Computed values

| crystal | symmetry | case | functional | remark | result |
|---|---|---|---|---|---|
| In-Ga-Zn oxide (amorphous, 1:3:6 metal atomic ratio) | - | Zn atom (bonded to 4 O and 1 H; to 4 O without the defect; 1.96 Å from the defect) at interstitial H (charge -1; as H on metal; nearest metals Ga at 1.6 Å, Zn at 2.0 Å, Zn at 2.1 Å, Zn at 3.2 Å and Zn at 3.3 Å) | r2SCAN | not checked against measurements; a learned potential made the glass; usually not the lowest form at this charge; without the cell's charged background, about 0.2 eV higher per unit of positive charge; with the core hole its sign may differ | Zn 1s BE shift (initial state only) vs. mean Zn BE of the defect-free film 0.00 eV; change in the atom's initial-state Zn 1s binding energy on introducing the defect -0.06 eV |
| (0001)-oriented α-Al2O3 with a hydroxylated surface (15.3 bridging OH sites/nm²) | - | band of the O-H stretch of hydrogen-bonded OH bonded to two Al (one mode per cell) at the reacting site before the step O-MoF5* + H2O → O-MoF4(OH)* + HF (earlier: MoF6 binds at O-H and loses F as HF), slab model with a cell area of 1.4 nm² | PBEsol | - | mean length of the bonds involved in the stretch 0.970 Å |
| beta-ZrSi | - | monocrystalline with (110) top facet, current flow along [001], zero surface specularity | r²SCAN + a Boltzmann size-effect model | not checked against measurements; its bulk resistivity comes from a calculation that missed its lab check | square-wire resistivity at 295 K and 5 nm linewidth 45.7 μΩ-cm; square-wire resistivity at 295 K and 10 nm linewidth 28.9 μΩ-cm; square-wire resistivity at 295 K and 20 nm linewidth 20.0 μΩ-cm |
| gaseous Mo(EtCp)(CO)2⁻ | - | singlet, anion of: dicarbonyl(ethylcyclopentadienyl)molybdenum | r²SCAN-D4//ωB97X-D3(BJ) | - | S–T gap E_triplet − E_singlet (without ZPVE) 0.16 eV |
| amorphous InGaZnO4 | - | Zn atom (bonded to 3 O; to 4 O without the defect; 1.99 Å from the defect) at an O vacancy (charge 0; the missing O was bonded to 2 Ga and 1 Zn; nearest metals Ga at 1.6 Å, Ga at 1.6 Å, Zn at 2.0 Å, Zn at 3.8 Å and In at 3.8 Å) | HSE06 on r²SCAN geometries | such values missed their lab check; a learned potential made the glass | C_Q (e²qQ/h) of ⁶⁷Zn -38.5 MHz |
| slab of GaN(10-10) with one NH2 adsorbed at each top-layer Ga site and one H at each top-layer N site | - | etch step *Ga + *NH2 + HF(g) → *Ga-F + NH3(g) (HF turning NH2 into NH3), lateral cell size: 0.99 nm² | r²SCAN+rVV10 | the saddle covers only a later part of the step | computed E_gap (thin slab, incl. surface states, TS) 2.55 eV |
| CH3C(O)CHC(CH2)O(ads) → CH3C(O)CHCCH2(ads) + O(ads) on Si-terminated IrSi(011) (axes b < a < c) | - | - | harmonic transition-state theory on RPBE//rev-vdW-DF2 | - | log10 k_fwd (s⁻¹) at 200 °C 2.4; log10 k_fwd (s⁻¹) at 300 °C 4.5; log10 k_fwd (s⁻¹) at 400 °C 6.0; log10 of the reverse rate constant in s⁻¹ at 300 °C, per site at unit coverages 8.9 |
| pristine Cu(111) | - | reaction HfCl4 → HfCl3* + Cl* at a full inhibitor layer of benzotriazole (bound by benzotriazole → C6H4N3* + ½ H2; 4.7 per nm²), less one molecule per cell,, 1.48 nm² periodic slab model | optB88-vdW//r²SCAN+rVV10 | not checked against measurements; the inhibitors move aside, over an unknown barrier | E_TS − E(separated reactants) 0.07 eV; transition-state energy relative to the adsorbed state 1.39 eV; transition-state destabilization by the inhibitor (positive if raised), inhibited minus uninhibited surface at their respective best sites 0.78 eV; final-state energy with products adsorbed, relative to reactants at infinite separation -0.27 eV |
| wurtzite AlN with Mg on 4.17% of the cation sites and Sn on 4.17% of the cation sites | - | stress-free, one quasi-random Al44Mg2Sn2N48 cell | r²SCAN+rVV10 | not checked against measurements | a-axis lattice constant 3.129 Å; cell parameter c 5.011 Å |
| α-quartz SiO2 | P3221 | Ga on Si's site, charge +1, spin 1, about C1 symmetry, nucleus: O with 2 Si at 1.60 to 1.64 Å, 2.48 Å from the atom with the most spin | HSE06 | HSE06, which gave the structure, may spread the hole too far | N_p↑ − N_p↓ in the atom's PAW sphere 0.100 electrons |
| (10-12)[1-210] STGB in hcp Ti | - | - | r2SCAN | - | minimum Ti-Ti distance 2.76 Å |
| solid Y(C5Me5)2(allyl) | - | P21/c molecular crystal with 4 formula units in the primitive unit cell | r²SCAN-D4//rev-vdW-DF2 | the same calculation in rev-vdW-DF2 missed its lab check on differences between like compounds | magnitude of the static lattice energy (vibrations neglected) 112.0 kJ/mol; molar enthalpy of sublimation at T = 298 K, taken as the electronic sublimation energy minus 2RT 107.0 kJ/mol; D4 term of the sublimation energy excluding zero-point and thermal effects 77.4 kJ/mol |
| reaction Al(hfac)(CH3)* → Al(hfac)* + CH3* on Ru(0001) | - | hfac: hexafluoroacetylacetonate | RPBE//rev-vdW-DF2 | this method puts whole depositions too far uphill | energy of reaction with all species adsorbed separately 0.54 eV |
| hexafluoroacetylacetone (enol) adsorbed on bare Ir(111) | - | non-dissociative adsorption, θ = 0.98 nm⁻² | rev-vdW-DF2 | the same calculation in r2SCAN+rVV10 missed its lab check | E_ads (negative for stable adsorption) -1.51 eV |
| amorphous Ga2O3 (a-Ga2O3) | - | Ga atom (with a share of the trapped electrons; neighbours O at 1.86, 1.89 and 1.94 Å; nearest metal Ga at 2.41 Å; 3.6 Å from the defect) at an O vacancy holding one H (charge -1; as H on metal; the missing O was bonded to 4 Ga; nearest metals Ga at 1.9 Å, Ga at 2.1 Å, Ga at 2.2 Å, Ga at 2.3 Å and Ga at 3.2 Å) | LAK on r²SCAN geometries | such values missed their lab check; a learned potential made the glass; metals trap two of the electrons, and in HSE06 such forms are almost never as stable as charge +1 | ⁷¹Ga C_Q 21.6 MHz; EFG asymmetry parameter η 0.56 |
| Al0.83Sc0.17N (wurtzite), Y content 12.5% of cation sites | - | unstressed, disorder represented by a single Al34Sc8Y6N48 quasirandom cell | r2SCAN | - | ε_⊥(0) relative to c at fixed strain 9.64; static k value along c at fixed strain 12.81 |
| cyclo[CH(O)CH2CHCHCHCH](ads) on Rh(111) | - | - | RPBE//rev-vdW-DF2 | the same calculation in rev-vdW-DF2 missed its lab check | ΔE_f (vs. H2O(g), CH4(g), H2(g)) 7.94 eV |
| SiH4 adsorbed on hydroxylated m-HfO2(001), 7.6 bridging OH nm⁻² | - | non-dissociative adsorption, θ = 0.95 nm⁻² | RPA@PBEsol//r²SCAN+rVV10 | not checked against measurements | E_ads (negative for stable adsorption) -0.21 eV |
| gas-phase reaction [Al(OtBu)3]2 → 2 Al(OtBu)3 | - | - | a collision-limit estimate on r²SCAN-D4//PBE0-D3(BJ) | not checked against measurements | upper-bound log10 k(p→∞) at 200 °C, with k in s⁻¹ -9.3; upper-bound log10 k(p→∞) at 300 °C, with k in s⁻¹ -4.0; upper-bound log10 k(p→∞) at 400 °C, with k in s⁻¹ -0.4 |
| process e⁻ + AlCl2(SH) → AlCl2 + SH⁻ (dissociative attachment, gas phase) | - | - | PBE0-D3(BJ)//ωB97X-D3(BJ) | not checked against measurements | thermodynamic threshold energy at 0 K 1.68 eV |
| tetragonal (P42/nmc) ZrO2 with Ti on 12.5% of the cation sites | - | stress-free, one quasi-random Zr28Ti4O64 cell | r2SCAN | not checked against measurements | shortest lattice parameter of the pseudocubic cell 5.060 Å; intermediate pseudocubic lattice parameter 5.077 Å; maximum pseudocubic lattice parameter 5.264 Å |
| CsCl-type RhBe | - | r2SCAN-relaxed structure | LAK | - | ballistic conductance per unit area across the (001) plane 1.31 ×10¹⁵ S/m²; ballistic conductance per unit area across the (110) plane 1.33 ×10¹⁵ S/m²; ballistic conductance per unit area across the (111) plane 1.35 ×10¹⁵ S/m² |
| aqueous Ga(OH)2(H2O)-NH2 + H3PO4 reaction (Ga–N cleavage, GaN cluster model) | - | with 3 extra explicit water molecules and 1 M etchant, route where the new group first attaches to the metal | ωB97M-V/C-PCM//B3LYP-D4 | this method missed its lab check; the change with temperature is unreliable; the metal has fewer neighbors than in many solids, so may react far more easily than its film; the metal may hold too few waters; ωB97M-V's barriers on metals are below measured ones | lg(k/s⁻¹) per bond from Eyring theory at 80 °C and c(etchant) = 1 mol/L 4.0; lg(k/s⁻¹) per bond from Eyring theory at 160 °C and c(etchant) = 1 mol/L 5.7 |
| aqueous oxidation of the Si-H bond of Si(BH3⁻)(SiH3)(OH)-H (a cluster model of silicon with boron) by peracetic acid | - | 3 extra explicit waters, c(etchant) = 1 mol/L, oxidation in one step | LC-ωPBE-D3(BJ)/SMD//B3LYP-D4 | this method missed its lab check; B3LYP-D4 and ωB97M-V disagree, so the saddle may be misplaced | Gibbs energy of activation at 25 °C taken as the largest increase from the reactants or any preceding minimum 125.8 kJ/mol; lg(k/s⁻¹) per bond from Eyring theory at 25 °C and c(etchant) = 1 mol/L -9.2 |
| silicon dangling bond with back bonds to two silicon atoms and one oxygen atom near the interface of HfO2/nitrided SiO2 on (001) silicon | - | 0.4 Å deep in Si, interface 1, top SiO2/Si(001) interface | HISS | one site in one model; the same calculation in HSE06 failed its lab check | E_t − E_v (+1/0), Si 0.41 eV |
| reaction Al(CH3CH(CH2)CH3)2* → Al(CH3CH(CH2)CH3)* + CH3CH(CH2)CH3* on Al-terminated θ-CuAl2(001) | - | - | optB88-vdW//rev-vdW-DF2 | the same calculation in rev-vdW-DF2 missed its lab check | forward activation barrier from the adsorbed reactant 0.28 eV |
| one Ti atom on free-standing pristine monolayer GaSe | - | - | rev-vdW-DF2 on r²SCAN+rVV10 geometries | the same calculation in r2SCAN+rVV10 missed its lab check; the highest hop lies on one face, not in the crossing | transition-state energy for penetration relative to the free atom -1.52 eV |
| pristine Pt(111) | - | reaction Mo(NtBu)2(NMe2)2 → C12H29MoN4* + H* (by C-H scission; Mo(NtBu)2(NMe2)2 = bis(tert-butylimido)bis(dimethylamido)molybdenum), 1.07 nm² surface unit cell, gas-phase pressure of 10 Pa | transition-state theory on optB88-vdW//r²SCAN+rVV10 | r2SCAN+rVV10 missed its lab check on sticking probabilities; its electronic state is in doubt; with estimated vibrations | Arrhenius E_a of the reaction from the adsorbed state at 250 °C 0.72 eV; log10 of the forward rate constant from the adsorbed state (s⁻¹) at 250 °C 6.1; log10(k_rev/s⁻¹) at 250 °C 2.0; log10 of the reactive sticking probability at 250 °C 0.0 |
| oxidation of the Si-Ge bond in the SiGe cluster model SiH2(OH)-Ge(SiH3)3 by aqueous peracetic acid | - | reactants plus 3 explicit H2O, etchant conc. 1 M, multistep oxidative route | ωB97M-V/SMD//B3LYP-D4 | this method missed its lab check; the change with temperature is unreliable; ωB97M-V's barriers for Ge and SiGe are far above those from measured etch rates | Gibbs energy of activation at 80 °C taken as the largest increase from the reactants or any preceding minimum 87.4 kJ/mol; lg(k/s⁻¹) per bond from Eyring theory at 80 °C and c(etchant) = 1 mol/L -0.1 |
| Si-N bond breaking in silicon oxynitride (modeled by the cluster Si(OSiH3)(NH2)2-NHSiH3) by H2O with assistance from H3PO4 in aqueous solution | - | associative pathway, 3 additional explicit waters, etchant concentration 1 mol/L | PBE0-D3(BJ)/SMD//B3LYP-D4 | this method missed its lab check | free energy of the adduct INT4 relative to the isolated reactants at 25 °C -46.2 kJ/mol; Gibbs energy at 25 °C of the fifth transition state, in which the silicon–oxygen bond breaks, measured from the separate reactants -19.5 kJ/mol; relative Gibbs energy of intermediate 5 (adduct, 25 °C, separated reactants = 0) -49.4 kJ/mol; Gibbs energy of the sixth transition state relative to the separated reactants (2 H transfers, 25 °C) -16.7 kJ/mol; relative free energy ΔG of the adduct intermediate Int6 at 25 °C with the separated reactants taken as zero -19.0 kJ/mol; Gibbs energy of the seventh transition state relative to the separated reactants (H transfer, 25 °C) -16.3 kJ/mol |
| antipolar orthorhombic (Pbca) ZrO2 with Sb on 12.5% of the cation sites and compensating vacancies on 3.12% of the O sites | - | stress-free, one quasi-random Zr28Sb4O62 cell | r²SCAN+rVV10 | - | ECN(Sb) 4.7; mean bond distance of Sb to its bonded neighbours 2.154 Å; ECN(Zr) 6.6; mean bond distance of Zr to its bonded neighbours 2.145 Å; ECN(O) 3.3; mean bond distance of O to its bonded neighbours 2.146 Å |
| In-Ga-Zn oxide (amorphous, 5:1:3 metal atomic ratio) | - | O atom (bonded to 2 In and 2 Zn; 3.60 Å from the defect) at interstitial H (charge -1; as H on metal; nearest metals Zn at 1.7 Å, Zn at 1.8 Å, Zn at 1.9 Å, In at 3.3 Å and In at 3.3 Å) | HSE06 on r²SCAN geometries | such values missed their lab check; a learned potential made the glass; usually not the lowest form at this charge | ¹⁷O NMR quadrupolar coupling parameter C_Q -2.06 MHz |